Simulation summary

According to r2SCAN+rVV10, a freestanding HfO₂ membrane with (101) faces and 12 cation layers, derived from the polar oIII polymorph (Pca2_1) (polarization along c, 1 OH⁻ adsorbed on the positive surface and 1 H⁺ on the negative surface per 36 Å² cell) (remark: not checked against measurements) has a mean cation Bader charge in cation layer 1 (counted from the polarization's positive face) of 2.60 e, a mean cation Bader charge in cation layer 2 (counted from the polarization's positive face) of 2.65 e, a mean cation Bader charge in cation layer 3 (counted from the polarization's positive face) of 2.67 e, a mean cation Bader charge in cation layer 4 (counted from the polarization's positive face) of 2.66 e, a mean cation Bader charge in cation layer 5 (counted from the polarization's positive face) of 2.66 e and a mean cation Bader charge in cation layer 6 (counted from the polarization's positive face) of 2.66 e. At the ωB97M-V//ωB97X-D3(BJ) level, gaseous MoCl4(NEt2) (name: tetrachloro(diethylamido)molybdenum) shows a change in the anion's energy on relaxing from the neutral's geometry of -0.77 eV. According to B2GP-PLYP-D3(BJ)//ωB97X-D3(BJ), the gas-phase dissociative ionization e⁻ + AlH(OiPr) → Al(OiPr)⁺ + H + 2 e⁻ (remark: not checked against measurements) has a thermochemical threshold energy at 0 K of 9.86 eV. At the r2SCAN with semicore states level, a Ga atom (bonded to 4 O at 1.84 to 1.89 Å) in amorphous InGaZnO4 of low density (5.53 g/cm³) (defect-free, quenched sample 6) (remark: such values missed their lab check; a learned potential made the glass) shows a quadrupole coupling C_Q of ⁷¹Ga of 21.4 MHz. At the r2SCAN level, a chromium-on-silicon substitution in alpha-quartz SiO₂ (P3₂21) (lowest-energy configuration for each charge state) (remark: not checked against measurements) shows a relaxation volume (charge 0) of 5.8 Å³. At the harmonic transition-state theory on RPBE//rev-vdW-DF2 level, the reaction cyclo[CH(O)CHCHCHCHCH]* + O* → cyclo[CCH(O)CHCHCHCH]* + OH* on Mo(111) shows a log10 of the forward rate constant in s⁻¹ (200 °C, per site at unit coverages) of -0.1, a log10 of the forward rate constant in s⁻¹ (300 °C, per site at unit coverages) of 2.3, a log10 of the forward rate constant in s⁻¹ (400 °C, per site at unit coverages) of 3.9 and a log10 of the backward rate constant in s⁻¹ (300 °C, per site at unit coverages) of 3.8. At the r2SCAN+rVV10 level, free-standing wz-AlN(11-20) (bulk space group P6_3mc, thickness of 10 cation layers) (surface loading of 1 NH₃ for every 27 Å² of each face) (remark: not checked against measurements) shows a polar displacement in the film's middle as a share of the bulk's (along the bulk's direction) of 100 %, a polar displacement of the cations relative to the anions in the film's middle (in-plane magnitude) of 0.588 Å and a polar displacement of the cations relative to the anions in the film's middle (out-of-plane magnitude) of 0.000 Å. According to RPBE//r2SCAN+rVV10, the reaction HBr(g) → HBr(surface, split or whole) on HBr-adsorbed bixbyite In₂O₃(111) (10.1 HBr/nm², initially bare) (1.78 nm² surface cell) (remark: not checked against measurements; a rebuilt layer, which a real surface needn't reach) has a mean reaction energy (from zero up to this coverage) of -0.89 eV and a mean reaction energy (from 6.8 per nm² up to this coverage) of -0.32 eV.